DFT results

At the r2SCAN+rVV10 with HSE06 band edges + a hydrogenic model with r2SCAN's band mass level, a K interstitial in InSb (remark: an unsure finite-size correction; a lower state may be missing; spin-orbit coupling matters here, and is left out; this method missed its lab check) shows a transition level above valence band (+1/0) of 0.36 eV and a transition level below conduction band (+1/0) of 0.00 eV. According to DD-r2SCAN, a Zn vacancy defect complexed with substitutional Al on the Ga site in monoclinic ZnGaInO$_4$ in No. 10 (ordered cations, spin moment of 0 μB in the 0 charge state and 1 μB in the -1 charge state, with the 0 state in a metastable geometry) (remark: one charge is never the lowest (negative U); may be a broken-symmetry spin state) has a transition level above valence band (0/-1) of 1.46 eV and a transition level below conduction band (0/-1) of 2.62 eV. At the HISS level, substitutional P on the Si site complexed with substitutional Ge on the Si site in β-Si$_3$N$_4$ (μ$_{tot}$(q = 0) = 1 μB, μ$_{tot}$(q = -1) = 0 μB, q = 0 in a metastable atomic configuration) (remark: one charge is never the lowest (negative U); it has rearranged away from the named sites; this method missed its lab check) shows a transition level above valence band (0/-1) of 3.43 eV and a transition level below conduction band (0/-1) of 3.20 eV. According to PBEsol on r2SCAN geometries, an extra Y atom in amorphous SiOₓ with x = 1.5 (mean over cells' lowest sites) (remark: not checked against measurements; the glass is a bond-switching model) has a transition level above valence band (+3/+1) of 0.08 eV and a transition level above valence band (+1/0) of 1.80 eV. According to DD-RSH-CAM, substitutional Re on the Ca site in alpha-CaF$_2$ (remark: spin-orbit coupling matters here, and is left out; less sure for a partly filled d or f shell; the host's gap may be too wide) has a transition level above valence band (-2/-3) of 11.89 eV, a transition level below conduction band (-2/-3) of 1.45 eV, a transition level above valence band (-3/-4) of 12.62 eV and a transition level below conduction band (-3/-4) of 0.73 eV. According to rev-vdW-DF2, substitutional defect Pt_S in an unsupported 1T-SnS$_2$ sheet one monolayer thick (remark: such values missed their lab check) has a transition level above valence band (+2/0) of 0.23 eV, a transition level below conduction band (+2/0) of 1.26 eV and a transition level relative to the vacuum level (+2/0) of -6.72 eV. According to HSE06, substitutional Sn on the Al site in tetragonal AlInP$_2$ in No. 115 (remark: a lower state may be missing; a charge may not be stable; this method missed its lab check) has a transition level above valence band (+1/0) of 2.08 eV, a transition level below conduction band (+1/0) of 0.19 eV, a transition level above valence band (0/-1) of 2.20 eV and a transition level below conduction band (0/-1) of 0.06 eV. At the HSE06 level, Te on As's site next to a vacancy of In in CuAu-I ordered InGaAs2 in P-4m2 (an ordered alloy, in its lowest form at each charge) (remark: the spin is unsure; not checked against measurements) shows a transition level above valence band (0/-1) of 0.23 eV, a pressure coefficient of the transition level's height above the valence band (0/-1) of -29 meV/GPa and a pressure coefficient of the transition level's depth below the conduction band (0/-1) of 132 meV/GPa. At the r2SCAN+rVV10 with HSE06 band edges level, substitutional Nb on the Sb site in monoclinic BiSbTe$_3$ in No. 10 (ordered alloy) (remark: an unsure finite-size correction; spin-orbit coupling matters here, and is left out; less sure for a partly filled d or f shell; a charge may not be stable; this method missed its lab check) shows a transition level above valence band (+2/+1) of 0.20 eV, a transition level below conduction band (+2/+1) of 0.41 eV, a transition level above valence band (+1/0) of 0.32 eV, a transition level below conduction band (+1/0) of 0.29 eV, a transition level above valence band (0/-1) of 0.52 eV and a transition level below conduction band (0/-1) of 0.08 eV. At the PBEsol on r2SCAN geometries level, an extra W atom in hydrogenated amorphous silicon carbonitride (SiCN:H) with 21% H (mean over cells' lowest sites) (remark: not checked against measurements; the glass is a bond-switching model; the guest binds to a flaw of the glass in some cells) shows a transition level above valence band (+2/+1) of 0.28 eV and a transition level above valence band (+1/0) of 0.70 eV. According to HSE06, substitutional vanadium on the Al site in corundum (Al$_2$O$_3$) (spin-polarized, total moment 0 μB at charge state +2 and 1 μB at charge state +1) has a transition level above valence band (+2/+1) of 1.38 eV and a transition level below conduction band (+2/+1) of 6.74 eV. According to HSE06, substitutional As on the O site in Aurivillius-phase Ta$_2$Bi$_2$SrO$_9$ in No. 36 (Wyckoff 8b site, 1-fold coordinated by Ta, mean neighbour distance 1.89 Å) (remark: an unsure finite-size correction; the host's gap is unsure; not checked against measurements) has a transition level above valence band (+7/+3) of 2.69 eV and a transition level below conduction band (+7/+3) of 1.06 eV. According to HSE06, Rh on Ce's site in ceria (CeO2) in Fm-3m (remark: less sure for a partly filled d or f shell; r2SCAN misplaces the host's 4f levels; the host's gap may be too narrow) has a transition level above valence band (0/-1) of 1.90 eV, a transition level below conduction band (0/-1) of 1.73 eV, a transition level above valence band (-1/-2) of 2.28 eV, a transition level below conduction band (-1/-2) of 1.35 eV, a transition level above valence band (-2/-3) of 2.91 eV and a transition level below conduction band (-2/-3) of 0.71 eV. According to HSE06, Si on Al's site next to Y on Al's site in wurtzite AlN in P63mc (in its lowest form at each charge) (remark: not checked against measurements) has a transition level above valence band (+1/0) of 5.22 eV, a pressure coefficient of the transition level's height above the valence band (+1/0) of 10 meV/GPa and a pressure coefficient of the transition level's depth below the conduction band (+1/0) of 33 meV/GPa. According to DD-r2SCAN, substitutional Ni on the Zr site in m-ZrO$_2$ (spin-polarized, total moment 2 μB at charge state 0 and 1 μB at charge state -1) (remark: the same atoms are lower as another defect) has a transition level above valence band (0/-1) of 1.49 eV and a transition level below conduction band (0/-1) of 4.52 eV. At the r2SCAN+rVV10 with HSE06 band edges level, substitutional Li on the Mo site in 2H-MoTe$_2$ (remark: a charge may not be stable) shows a transition level above valence band (-1/-2) of 0.90 eV, a transition level below conduction band (-1/-2) of 0.29 eV, a transition level above valence band (-2/-3) of 1.04 eV and a transition level below conduction band (-2/-3) of 0.14 eV.